Computed values

B19 AuCd
functional: r2SCAN
shear elastic modulus: 18 GPa
Young's modulus: 51 GPa

AlSnV₄ (P4/mmm, #123)
functional: r2SCAN
shear elastic modulus: 81 GPa
Young's modulus: 195 GPa

NdTh (R3̄m, #166)
functional: r2SCAN
shear elastic modulus: 25 GPa
Young's modulus: 64 GPa

FePSc (Pnma, #62)
functional: r2SCAN
shear elastic modulus: 94 GPa
Young's modulus: 227 GPa

α-boron suboxide
functional: r2SCAN
shear elastic modulus: 220 GPa
Young's modulus: 504 GPa
observed: shear modulus 204 GPa, Young's modulus 459 GPa (ceramic, 298 K, with <1% B2O3, extrapolated to zero porosity)

AlHf3N2 (P63/mmc)
functional: r2SCAN
shear elastic modulus: 140 GPa
Young's modulus: 338 GPa

GaNi₃Ti₃Zn₂ (Amm2, #38)
functional: r2SCAN
shear elastic modulus: 71 GPa
Young's modulus: 184 GPa

FGaO (Pnma, #62)
functional: r2SCAN
shear elastic modulus: 39 GPa
Young's modulus: 106 GPa

Al5As2PSe3 (Pmm2)
functional: r2SCAN
shear elastic modulus: 32 GPa
Young's modulus: 79 GPa

Ni2Rh7 (P-31m)
functional: r2SCAN
shear elastic modulus: 137 GPa
Young's modulus: 349 GPa

Fe₅Pt₄ (I4/mmm, #139)
functional: r2SCAN
shear elastic modulus: 64 GPa
Young's modulus: 175 GPa

Au₂Pd₇Ta₃ (I4/mmm, #139)
functional: r2SCAN
shear elastic modulus: 84 GPa
Young's modulus: 224 GPa

beta-boron oxide
functional: r2SCAN
shear elastic modulus: 171 GPa
Young's modulus: 386 GPa
observed: B2O3 (amorphous): Young's modulus 17 GPa; B2O3 (amorphous, glass): shear modulus 6.55 GPa (298 K)

CeLi₂MnO₄ (I4̄m2, #119)
functional: r2SCAN+U
shear elastic modulus: 47 GPa
Young's modulus: 120 GPa

Sb2Si3O9 (P63/m)
functional: r2SCAN+rVV10
shear elastic modulus: 43 GPa
Young's modulus: 101 GPa

YFe6Ga6 (Immm)
functional: r2SCAN
shear elastic modulus: 71 GPa
Young's modulus: 180 GPa

MnB₄ (manganese tetraboride) (Im3̄m, #229)
functional: r2SCAN
shear elastic modulus: 139 GPa
Young's modulus: 349 GPa

Ni₂Rh (I4/mmm, #139)
functional: r2SCAN
shear elastic modulus: 112 GPa
Young's modulus: 289 GPa

AsCuGa₂Te₂ (I4̄m2, #119)
functional: r2SCAN+rVV10
shear elastic modulus: 33 GPa
Young's modulus: 84 GPa

N₅Ti₈ (P4̄m2, #115)
functional: r2SCAN
shear elastic modulus: 105 GPa
Young's modulus: 271 GPa

AlInS₄Zn (P3m1, #156), NSP calculation
functional: r2SCAN
shear elastic modulus: 24.9 GPa
Young's modulus: 63.5 GPa

NiMnSc2O6 (R3)
functional: r2SCAN+U
shear elastic modulus: 91 GPa
Young's modulus: 237 GPa

CaGa₂Li₃ (C2/m, #12)
functional: r2SCAN
shear elastic modulus: 21 GPa
Young's modulus: 53 GPa

HfTiP (Pnma)
functional: r2SCAN
shear elastic modulus: 100 GPa
Young's modulus: 250 GPa